GFN1-xTB (tight binding) predicts that MoSi5C6 [P3m1] has a lowest zone-center optical phonon frequency (negative if imaginary) of 83.41 1/cm.

DFT-HSE06 gives TaCo2P2 [P-3m1] an enthalpy of formation of -0.53 eV/atom.

DFT (LDA) gives SrAuSi [P63/mmc] a mean density of states in a window of roughly ±0.2 eV centred on EF of 0.684 states/eV per atom.

DFT-PBEsol predicts that ZrTaCoSi2 [F222] has a cell volume per atom of 15.5 Å³ per atom.

DFT-HSE06 gives La3TaO7 [C2221] an enthalpy of formation of -3.49 eV/atom.

r2SCAN+D3(BJ) gives I8BrCl3 [P1] a cell volume per atom of 40.5 Å³ per atom.

WC predicts that AlBP2 [R3m] has a cell volume per atom of 15.9 Å³ per atom.

DFT-PBEsol gives Au2AgZn [P4/mmm] (at 3 GPa) a calculated bandgap energy of 0.00 eV.